DFT results

At the DFT-HSE06 level, a Ga–C defect pair (Ga_Si–Cᵢ) in Si (charge 0, spin 1/2, about C2v symmetry, nucleus: Si with 4 Si at 2.35 to 2.36 Å, 8.95 Å from the atom with the most spin, mean of 4 alike) (remark: rough, as it's sensitive to the k-mesh; the isotropic part lacks core polarization) shows a ²⁹Si A-tensor principal component of least magnitude of -4.10 MHz, a ²⁹Si principal hyperfine coupling constant (intermediate in magnitude) of -4.25 MHz and a ²⁹Si HF tensor principal value A_ii (largest in magnitude) of -4.83 MHz.